Simulation summary

Be3Te4Zn (11-21) surface (space group P3m1) by r2SCAN+rVV10 -> surface energy σ 0.53 J m⁻²
CoAl (cobalt aluminide) (space group P2_13), (201) surface plane by DFT-r2SCAN -> surface energy σ 2.22 J m⁻²
Hf3Si3V2 (10-11) surface (space group P6_3/mcm) by DFT-r2SCAN -> surface energy σ 2.41 J m⁻²
Hf2O6Th (110) surface (space group C2/m) by DFT-r2SCAN -> surface energy σ 1.09 J m⁻²